crystal  space group  theory  result
tetragonal LaNbSi (lanthanum niobium silicide)  I4/mmm, tetragonal  r2SCAN  magnitude of e²qQ/h at the Nb site 37.3 MHz; highest pure quadrupole resonance frequency of niobium 5.89 MHz
NiAu2Te2  Ibam  r2SCAN  magnitude of e²qQ/h at the Au site 122 MHz; highest pure quadrupole resonance frequency of gold 62.2 MHz; Te-site field-gradient asymmetry parameter 0.14
tetragonal La2IrAgC (lanthanum iridium silver carbide)  P4/mmm, tetragonal  r2SCAN  magnitude of e²qQ/h at the Ir site 1362 MHz; highest pure quadrupole resonance frequency of iridium 681 MHz
orthorhombic V2IrSi (vanadium iridium silicide)  Immm, orthorhombic  r2SCAN  magnitude of e²qQ/h at the Ir site 719 MHz; highest pure quadrupole resonance frequency of iridium 363 MHz; electric field gradient Vzz at Si 1.75 ×10²¹ V/m²
La2Pd4AuSn3  P-4m2  r2SCAN  magnitude of e²qQ/h at the Au site 211 MHz; highest pure quadrupole resonance frequency of gold 106 MHz
tetragonal intermetallic Ti4PdAu  P4/mmm, tetragonal  r2SCAN  magnitude of e²qQ/h at the Au site 284 MHz; highest pure quadrupole resonance frequency of gold 142 MHz
rhombohedral Sr2Au6ZnSi (strontium gold zinc silicide)  R-3m, rhombohedral  r2SCAN  magnitude of e²qQ/h at the Au site 306 MHz; highest pure quadrupole resonance frequency of gold 156 MHz
orthorhombic intermetallic PdAu2Al6  Immm, orthorhombic  r2SCAN  magnitude of e²qQ/h at the Au site 14.5 MHz; highest pure quadrupole resonance frequency of gold 7.33 MHz
RbIrF5  C2/c  r2SCAN  magnitude of e²qQ/h at the Ir site 228 MHz; highest pure quadrupole resonance frequency of iridium 116 MHz
tetragonal intermetallic Y3IrAu2  P4/mmm, tetragonal  r2SCAN  magnitude of e²qQ/h at the Au site 5.18 MHz; highest pure quadrupole resonance frequency of gold 2.59 MHz
CaIrZnAl  C2/m  r2SCAN  magnitude of e²qQ/h at the Ir site 94.0 MHz; highest pure quadrupole resonance frequency of iridium 47.0 MHz
rhombohedral Rb3AuSe2 (rubidium gold selenide)  R-3c, rhombohedral  r2SCAN+rVV10  magnitude of e²qQ/h at the Au site 713 MHz; highest pure quadrupole resonance frequency of gold 357 MHz
trigonal Cs3CaHg2F9 (cesium calcium mercury fluoride)  P-3m1, trigonal  r2SCAN  magnitude of e²qQ/h at the Hg site 1.15 MHz; highest pure quadrupole resonance frequency of mercury 0.577 MHz
orthorhombic intermetallic RuIr  Pmma, orthorhombic  r2SCAN  magnitude of e²qQ/h at the Ir site 10.7 MHz; highest pure quadrupole resonance frequency of iridium 5.47 MHz
tetragonal NiAuGa2Te4 (nickel gold gallium telluride)  I-4, tetragonal  r2SCAN+rVV10  magnitude of e²qQ/h at the Au site 12.4 MHz; highest pure quadrupole resonance frequency of gold 6.45 MHz
tetragonal Ba2MgAu3As4 (barium magnesium gold arsenide)  P-4m2, tetragonal  r2SCAN  magnitude of e²qQ/h at the Mg site 0.194 MHz; highest pure quadrupole resonance frequency of magnesium 0.058 MHz
monoclinic Li4GaOsO6 (lithium gallium osmium oxide)  C2, monoclinic  r2SCAN  magnitude of e²qQ/h at the Os site 79.8 MHz; highest pure quadrupole resonance frequency of osmium 43.3 MHz
Ti3Ni2Ir2  C2/m  r2SCAN  magnitude of e²qQ/h at the Ir site 278 MHz; highest pure quadrupole resonance frequency of iridium 156 MHz
EuAuP  P63/mmc  r2SCAN  magnitude of e²qQ/h at the Au site 595 MHz; highest pure quadrupole resonance frequency of gold 298 MHz
tetragonal La2VPt3Ge4 (lanthanum vanadium platinum germanide)  P-4m2, tetragonal  r2SCAN  magnitude of e²qQ/h at the V site 0.085 MHz; highest pure quadrupole resonance frequency of vanadium 0.018 MHz
tetragonal intermetallic SrAuGa3  I4mm, tetragonal  r2SCAN  magnitude of e²qQ/h at the Au site 122 MHz; highest pure quadrupole resonance frequency of gold 60.9 MHz
tetragonal CaRhIrSi2 (calcium rhodium iridium silicide)  I-4m2, tetragonal  r2SCAN  magnitude of e²qQ/h at the Ir site 68.1 MHz; highest pure quadrupole resonance frequency of iridium 34.0 MHz
tetragonal intermetallic TaIr2Zn  I4/mmm, tetragonal  r2SCAN  magnitude of e²qQ/h at the Ir site 216 MHz; highest pure quadrupole resonance frequency of iridium 108 MHz
orthorhombic intermetallic Ba2MgAu  Amm2, orthorhombic  r2SCAN  magnitude of e²qQ/h at the Au site 160 MHz; highest pure quadrupole resonance frequency of gold 88.4 MHz